Computed values

## hexagonal gallium(III) nitride, Ge(Ga)–F(i) complex, charge +1, spin 1/2, about C1 symmetry, nucleus: Ga with 4 N at 1.89 to 1.95 Å, 1.89 Å from the atom with the most spin
PBEsol on HSE06 geometries results
remark: this charge is never the stable one; the isotropic part lacks core polarization
isotropic hf interaction constant a of ⁶⁹Ga: -88.2 MHz
axial hyperfine coupling constant b of ⁶⁹Ga (with A∥ = a + 2b): 1.81 MHz